DFT results

[r2SCAN] 4H-SiC (P63mc), interstitial Si, 4H polytype, charge 0, Cs symmetry, local vibrational mode: the 4th highest of 4 found about its light atoms, mostly of atoms other than the defect's Si, in a phonon gap (remark: further local modes may be missing): fraction of the mode's kinetic energy localized on the defect's Si atom = 0.02, E_kin(atom)/E_kin(mode) for Si at 2.55 Å from the defect Si (smaller ratio of 2 such atoms) = 0.02
[r2SCAN] β-Si3N4, (Ti_Si–P_Si) defect complex, charge 0, C1 symmetry, local vibrational mode: the only one, mainly a stretch of N-P (remark: may lie within the host's longitudinal optical band): modal KE fraction (N neighbour, 1.58 Å from defect P) = 0.68, fraction of the mode's kinetic energy localized on the defect's P atom = 0.14
[r2SCAN] α-Ge, (O_i–O_i) defect complex, at the measured lattice, charge 0, Cs symmetry, local vibrational mode: the 3rd highest of 4, shared by the defect's O and O: KE(O)/KE(mode) for one of the defect's two O atoms = 0.46, E_kin(atom)/E_kin(mode) for the other of the two O atoms in the defect = 0.29, fraction of the mode's kinetic energy on a Ge atom 1.77 Å from the defect's O atom = 0.14, higher of the kinetic energy distribution (KED) fractions for the 2 germanium atoms 1.80 Å from the defect's oxygen = 0.07, lesser of the fractional contributions to the mode kinetic energy from the 2 Ge neighbours 1.80 Å away from the O of the defect = 0.04, angle between ⟨111⟩ and the displacement of one of the two O atoms in the defect = 9 deg
[r2SCAN] zinc-blende Si0.5Ge0.5 (F-43m, #216), (O_i–H_i) defect complex, an ordered alloy, charge -1, Cs symmetry, local vibrational mode: the highest of 8, mainly a stretch of Si-H: fraction of the mode's kinetic energy localized on the defect's H atom = 0.98, vibration angle of the defect's H atom from a ⟨111⟩ direction = 11 deg
[r2SCAN] wurtzite GaN (P63mc), Li on Ga's site next to interstitial H, charge -1, C3v symmetry, local vibrational mode: the highest of 6, mainly a stretch of N-H: fraction of the mode's kinetic energy localized on the defect's H atom = 0.94, modal KE fraction (N neighbour, 1.01 Å from defect H) = 0.06, vibration angle of the defect's H atom with respect to the c-axis = 0 deg
[r2SCAN] InGaZnO4 (P2/m), Li on Zn's site next to Si on Ga's site, Ga and Zn ordered in rows, charge 0, C1 symmetry, local vibrational mode: the 4th highest of 4: fraction of the mode's kinetic energy localized on the defect's Si atom = 0.28, modal KE fraction (O neighbour, 1.69 Å from defect Si) = 0.26, modal KE fraction (O neighbour, 1.67 Å from defect Si) = 0.25, fraction of the mode's kinetic energy on an O atom 1.64 Å from the defect's Si (larger fraction of 2 such atoms) = 0.08, fractional contribution to the mode's kinetic energy from the smaller contributor of 2 oxygen atoms 1.64 Å from the defect's silicon = 0.06
[r2SCAN] alpha-Al2O3 (R-3c, #167), (H_i–Ca_Al) defect complex, charge +2, C1 symmetry, local vibrational mode: the 2nd highest of 2, a bend or wag of H across its bond to O: fraction of the mode's kinetic energy localized on the defect's H atom = 0.94, vibration angle of the defect's H atom with respect to the c-axis = 52 deg
[r2SCAN] wurtzite AlN (P63mc), B on Al's site next to O on N's site, charge +1, Cs symmetry, local vibrational mode: the highest of 2: fraction of the mode's kinetic energy localized on the defect's B atom = 0.57, highest single-atom kinetic energy fraction of the mode among 3 N neighbors at 1.53 Å from the defect B atom = 0.13, KE(N)/KE(mode) for N at 1.53 Å from defect B (2nd highest ratio of 3 such atoms) = 0.07, mode kinetic energy fraction on N at 1.53 Å from the defect B atom (3rd highest value among 3 such neighbors) = 0.04, vibration angle of the defect's B atom with respect to the c-axis = 70 deg
[r2SCAN] C (Fd-3m), interstitial C next to interstitial H, charge -1, Cs symmetry, local vibrational mode: the 3rd highest of 7 found about its light atoms, a bend or wag of H across its bond to C: fraction of the mode's kinetic energy localized on the defect's H atom = 0.76, modal kinetic energy fraction (one C at 1.31 Å from the defect C) = 0.10, fraction of the mode's kinetic energy localized on the defect's C atom = 0.07, fraction of the mode's kinetic energy on a nearby C atom = 0.03, vibration angle of the defect's H atom from a ⟨100⟩ direction = 12 deg
[r2SCAN] Si-I, (N_i–N_i) defect complex, charge 0, C2h symmetry, local vibrational mode: the 8th highest of 8, mostly of atoms other than the defect's N and N: higher of the kinetic energy distribution (KED) fractions for the 2 silicon atoms 1.73 Å from the defect's nitrogen = 0.18, lesser of the fractional contributions to the mode kinetic energy from the 2 Si neighbours 1.73 Å away from the N of the defect = 0.17, largest single-atom fractional contribution to the kinetic energy of the mode among 4 nearby silicon atoms = 0.10, modal KE fraction (nearby Si, 2nd highest value of 4) = 0.10, squared amplitude of the normalized mass-weighted eigenvector on a nearby Si atom (3rd largest value among 4 such atoms) = 0.10, normalized kinetic energy distribution (KED) weight of the Si atom contributing 4th most to the mode out of 4 nearby = 0.09
[r2SCAN] monoclinic HfO2 (P2_1/c, #14), (H_i–v_Hf) defect complex, charge -3, C1 symmetry, local vibrational mode: the highest of 2, mainly a stretch of O-H: fraction of the mode's kinetic energy localized on the defect's H atom = 0.94, modal KE fraction (O neighbour, 0.99 Å from defect H) = 0.06
[r2SCAN] alpha-quartz SiO2 (P3_221, #154), (Ge_Si–C_Si) defect complex, charge 0, C1 symmetry, local vibrational mode: the highest of 5, in a phonon gap: fraction of the mode's kinetic energy localized on the defect's C atom = 0.40, fraction of the mode's kinetic energy on a nearby O atom = 0.10, modal KE fraction (O neighbour, 1.38 Å from defect C) = 0.07, modal KE fraction (O neighbour, 1.39 Å from defect C) = 0.05, vibration angle of the defect's C atom with respect to the c-axis = 66 deg